DFT results

According to PBEsol, a Sn atom occupying a Mo lattice site (Sn_{Mo}) in scheelite-type BaMoO4 (sublattice concentration 1/8) has a substitution energy of 7.78 eV.
According to HSE06, a S atom occupying a N lattice site (S_{N}) (next to 1 In and 5 Sc) in Sc2InN3 [P4/mmm] (sublattice concentration 1/24) (remark: doubtful: it includes the strain energy of another functional's geometry) has a substitution energy of 1.37 eV.
According to vdW-DF2, a Sc atom occupying an Ag lattice site (Sc_{Ag}) in chalcopyrite AgInTe2 (sublattice concentration 1/8) has a substitution energy of -1.20 eV.
According to SevenNet-l3i5 (machine-learned potential), an O atom occupying a F lattice site (O_{F}) (3-fold site) in β2-Na2ThF6 (sublattice concentration 1/18) has a substitution energy of 4.06 eV.
According to r2SCAN+SOC, a Sb atom occupying a Mg lattice site (Sb_{Mg}) (site 1 of 3) in K2Mg3SiP4 [C2] (sublattice concentration 1/9) has a substitution energy of 3.96 eV.
According to PBEsol, a Te atom occupying a P lattice site (Te_{P}) (site 1 of 5) in GaAl5P5As [Pm] (sublattice concentration 1/10) has a substitution energy of 1.36 eV.
At the HSE06 level, I substituting for S (next to 2 Sn and 1 Zr) in ZrSn3S4Se4 [C2/m] (1 in 8) (remark: doubtful: it includes the strain energy of another functional's geometry) shows a substitution energy of 0.27 eV.
At the r2SCAN level, a Cd atom occupying a Ti lattice site (Cd_{Ti}) in A15 Ti3Pt (sublattice concentration 1/24) shows a substitution energy of 1.00 eV.
At the r2SCAN+SOC level, a Sn atom occupying an Al lattice site (Sn_{Al}) in NbRu2Al [Fm-3m] (sublattice concentration 1/8) shows a substitution energy of 1.75 eV.
According to PBEsol, a Ni atom occupying a Pt lattice site (Ni_{Pt}) in Ra2ScPtO6 [Fm-3m] (sublattice concentration 1/4) (remark: doubtful: the cells may be in different spin or electronic states, so their differences needn't come from the stated change) has a substitution energy of 1.08 eV.
According to LDA, an Al atom occupying a Ge lattice site (Al_{Ge}) (site 1 of 3) in Sc2Pt3IrGe4 [C222] (sublattice concentration 1/12) (remark: doubtful: it includes the strain energy of another functional's geometry) has a substitution energy of -0.96 eV.
At the MACE-MPA-0 (machine-learned potential) level, a C atom occupying a N lattice site (C_{N}) in Hf2InN [R-3m] (sublattice concentration 1/7) shows a substitution energy of 1.24 eV.
According to LDA, Si substituting for N (site 3 of 7) in Y3Sc4N7 [Imm2] (1 in 14) (remark: doubtful: it includes the strain energy of another functional's geometry) has a substitution energy of 6.00 eV.
According to PBEsol, Zn substituting for Fe (9-fold site) in Fe3Al4 [I4/mmm] (1 in 15) has a substitution energy of 0.87 eV.
According to r2SCAN, a Zn atom occupying a Ti lattice site (Zn_{Ti}) (3-fold site) in Ti8C5 [R-3m] (sublattice concentration 1/16) has a substitution energy of 2.05 eV.
At the PBEsol level, a Sr atom occupying a Ba lattice site (Sr_{Ba}) in BaMg2Ga6 [Immm] (sublattice concentration 1/4) shows a substitution energy of 0.13 eV.
At the HSE06 level, an In atom occupying a Si lattice site (In_{Si}) in NbCoSi [P4/nmm] (sublattice concentration 1/8) (remark: doubtful: it includes the strain energy of another functional's geometry) shows a substitution energy of 3.60 eV.
According to PET-OMAD-S (machine-learned potential), a Sn atom occupying an As lattice site (Sn_{As}) in In7As2Sb5 [C2/m] (sublattice concentration 1/6) (remark: doubtful) has a substitution energy of 0.36 eV.
According to PET-OMat-S (machine-learned potential), a Cu atom occupying a Co lattice site (Cu_{Co}) in CoAgAl2 [I-4m2] (sublattice concentration 1/9) has a substitution energy of 0.26 eV.
At the SevenNet-l3i5 (machine-learned potential) level, a Hf atom occupying a Lu lattice site (Hf_{Lu}) in LuPdSn [P31m] (sublattice concentration 1/9) shows a substitution energy of 0.65 eV.
At the HSE06 level, Se substituting for N (site 1 of 2) in Ti8N3O [C2/m] (1 in 9) shows a substitution energy of 4.04 eV.
At the HSE06 level, a Ga atom occupying an Al lattice site (Ga_{Al}) in YZn2Al2 [I4/mmm] (sublattice concentration 1/10) shows a substitution energy of -0.05 eV.
According to HSE06, a Ga atom occupying a Zn lattice site (Ga_{Zn}) (next to 3 S and 1 Te) in Cd2Zn2S3Te [Pm] (sublattice concentration 1/8) (remark: doubtful: it includes the strain energy of another functional's geometry) has a substitution energy of 1.49 eV.
According to PBEsol, a Pb atom occupying a Cu lattice site (Pb_{Cu}) in BaCu2O2 [I41/amd] (sublattice concentration 1/12) has a substitution energy of 1.02 eV.
At the PET-OMat-S (machine-learned potential) level, Na substituting for Ca in CaB2C2 [I4/mcm] (1 in 8) shows a substitution energy of 2.08 eV.
At the HSE06+D3(BJ) level, a Bi atom occupying a Sb lattice site (Bi_{Sb}) (3-fold site) in Sb2AsSe2 [C2/m] (sublattice concentration 1/12) (remark: doubtful: it includes the strain energy of another functional's geometry) shows a substitution energy of -0.16 eV.
According to SevenNet-0 (machine-learned potential), a Gd atom occupying a Cd lattice site (Gd_{Cd}) in CdSiP2 [I-42d] (sublattice concentration 1/8) has a substitution energy of -1.56 eV.
According to r2SCAN, Na substituting for Nb in β-Nb2C [P-31m] (1 in 18) has a substitution energy of 4.04 eV.
According to r2SCAN+D3(BJ)+SOC, Lu substituting for Nb in Nb2AlC MAX phase [P63/mmc] (1 in 16) (remark: doubtful: it includes the strain energy of another functional's geometry) has a substitution energy of 0.30 eV.
At the r2SCAN-L level, In substituting for Mg (site 1 of 2) in high-pressure clinoenstatite (MgSiO3) [C2/c] (1 in 12) (remark: doubtful: it includes the strain energy of another functional's geometry) shows a substitution energy of 5.81 eV.
At the PBEsol level, a Se atom occupying an As lattice site (Se_{As}) (next to 4 In) in In7GaP4As4 [Pmm2] (sublattice concentration 1/8) (remark: doubtful) shows a substitution energy of -0.31 eV.
According to AM05, an Al atom occupying a Zn lattice site (Al_{Zn}) in BaLaAu2Zn2 [P-3m1] (sublattice concentration 1/8) (remark: doubtful: it includes the strain energy of another functional's geometry) has a substitution energy of -0.14 eV.